First-principles data

At the r2SCAN0 level, rocksalt PrAs shows a lattice parameter a of 6.090 Å. In the lab, PrAs (Fm-3m) shows a = 6 Å (NaCl type (B1)).

At the PBEsol level, Heusler Ru2MnSi (space group Fm-3m) shows a ΔEf of -0.45 eV/atom.